Simulation summary

Q: What does BEEF-vdW give for Y2ScNi9 intermetallic [R-3m, rhombohedral] (under 1.5 GPa)?
A: The calculated band gap is 0.00 eV.

Task: estimate the HSEsol result for MgZnSn intermetallic [P63/mmc, hexagonal] (using the MgZnGe cell parameters).
Answer: calculated band gap 0.00 eV

Task: estimate the HSE06 result for GeSn3S7Se [R3m] (on the lattice of HfSn3S7Se).
Answer: calculated band gap 1.55 eV

Q: What does r²SCAN give for Sn6Se5Te [P-3m1, trigonal] (using the Pb6Se5Te cell parameters)?
A: The calculated band gap is 0.00 eV.